Computed values

With PBEsol, we obtain for Pt6AuCu5 (Immm) a density of states within about 0.4 eV of the Fermi level of 1.042 states/eV per atom. With r²SCAN, we obtain for Co2ZrGe2 (Fmmm) a volume of 14.4 Å³/atom. With PBEsol, we obtain for the neutral point defect v(Rh) (site 1 of 2) in tetragonal Rh4PdAl5 (#123) (40-site supercell, all Δμ = 0 relative to the elemental phases) a defect formation energy of 2.26 eV. Calculations on the (010) monoclinic Hg3Se2Te surface (#9) (6.7 Å thick) with LDA yield an electron affinity of 4.71 eV. Calculations on the (11-20) trigonal RbSnInCl6 surface (#149) (3.5 Å thick) with PET-OMAD-S (machine-learned potential) yield a surface energy of 0.13 J/m2. Calculations on the (010) surface of YBiO4 (C2/c) (11.0 Å film) with r²SCAN yield an electron affinity of 5.92 eV. With GAM, we obtain for the (010) orthorhombic HfFeB4 surface (#65) (9.0 Å thick) a work function of 4.68 eV. With HSE06, we obtain for a freestanding sheet of monoclinic W3MoS4Te4 (#8) (1L) an ionization energy of 5.39 eV. With PBEsol, we obtain for the (110) surface of BiNbO4 (Cmc21) (7.6 Å film) a theoretical band gap of 2.41 eV. Experiment gives bulk BiNbO4 (phase not stated) a band gap of 2.6 eV. Calculations on the neutral point defect v(Pd) (site 1 of 5) in tetragonal HfPd14Ag (#123) (32-atom simulation cell) with r2SCAN+SOC yield a density of states within about 0.4 eV of the Fermi level of 1.005 states/eV per atom. With LDA, we obtain for orthorhombic CuGeO3 (remark: not the ground state; doubtful: the moment doesn't fit the electron count, so bands are partly filled on this k-mesh) a largest spin moment on one atom of 0.165 μB. With PBEsol, we obtain for monoclinic NbW2Pt2Si6 (#8) a transverse speed of sound in a polycrystal of 2.640 km/s and an elastic Debye temperature of 363.1 K. Calculations on cubic Ni3Sb (#221) with LDA yield a density of states within about 0.4 eV of the Fermi level of 0.780 states/eV per atom. Calculations on the neutral point defect Ga(Ge) (site 5 of 5) in monoclinic Ti4GaGe7 (#5) (48-atom simulation cell) with GAM yield a density of states within about 0.4 eV of the Fermi level of 0.292 states/eV per atom. Calculations on the neutral point defect In(Te) in monoclinic InTeI (#12) (36-site supercell, all Δμ = 0 relative to the elemental phases) with vdW-DF-cx (remark: doubtful: it includes the strain energy of another functional's geometry) yield a defect formation energy of 1.71 eV. Calculations on the neutral point defect v(Y) in monoclinic CaY2Cu2Al7 (#12) (36-site supercell, all Δμ = 0 relative to the elemental phases) with HSE06 (remark: doubtful: it includes the strain energy of another functional's geometry) yield a defect formation energy of 2.92 eV. With r²SCAN, we obtain for the (001) monoclinic K2MoO2S2 surface (#15) (12.3 Å thick) an ionization energy of 6.08 eV. With LDA, we obtain for the (010) monoclinic ordered Bi2S2.5Se0.5 surface (#12) (6.1 Å thick) an ionization energy of 5.53 eV. With HSE06, we obtain for the (001) surface of Ti2Mo (I4/mmm) (4.7 Å film) a work function of 3.32 eV. With PET-MAD-S 1.6 (machine-learned potential), we obtain for InGeTe3 (P-31m) (remark: doubtful: it includes the strain energy of another functional's geometry) an energy of formation of -0.28 eV/atom. With r²SCAN, we obtain for the (10-10) rhombohedral K5CuSb2 surface (#166) (8.5 Å thick) a surface energy of 0.38 J/m2. Calculations on the (101) tetragonal Ti5Se4 surface (#87) (12.9 Å thick) with r2SCAN+D3(BJ)-ATM yield a density of states within about 0.2 eV of the Fermi level of 0.842 states/eV per atom. Calculations on rhombohedral BaZrO3 (#148) with r²SCAN yield a density of 5.603 g/cm³, a mean distance to the nearest neighbour of 2.180 Å, a lattice constant a of 5.771 Å, a lattice constant c of 17.05 Å and a mean distance from Ba to its 3 nearest neighbours of 2.603 Å. As measured, BaZrO3 (cubic, Pm-3m) has a density of 6.26 g/cm³ (theoretical density). With rMS-RPBEl, we obtain for In substituting for Si (site 3 of 3) in Mg9Si5 (P63/m) (1 in 10) a substitution energy of 0.42 eV. Calculations on InGa2BAs4 (R3m) with PBEsol (remark: without LO-TO splitting) yield a top optical phonon of 613 cm-1. With r2SCAN+D3(BJ)-ATM, we obtain for a freestanding sheet of trigonal InGeS3 (#162) (1L) a theoretical band gap of 2.19 eV. With HSE06, we obtain for InGaAl8As8Sb2 (C2) (remark: doubtful: it includes the strain energy of another functional's geometry) an energy of mixing from GaAl4As4Sb and InAl4As4Sb in the Imm2 structure of 0.698 meV/atom. Calculations on the neutral point defect Xe(i) in tetragonal Ca2IrAgC (#123) (30-atom simulation cell) with HSEsol yield a density of states within about 0.4 eV of the Fermi level of 0.266 states/eV per atom. Calculations on monoclinic Y2OBr2 (#12) with rVV10 yield an energy of formation of -2.47 eV/atom. Calculations on tetragonal BaSr3Pd (#107) with HSE06 yield a density of states within about 0.4 eV of the Fermi level of 0.640 states/eV per atom. Calculations on Pb substituting for Ag in Ba2SrAg6 (P6/mmm) (8.33% Pb) with r²SCAN yield a lattice constant a of 8.378 Å, a lattice constant c of 4.367 Å, a mean distance from the doped site to its 3 nearest neighbours of 2.856 Å and a change in volume per atom of 2.993 %. With HSE06, we obtain for trigonal La3In2Ge (#164) a density of states within about 0.2 eV of the Fermi level of 0.363 states/eV per atom.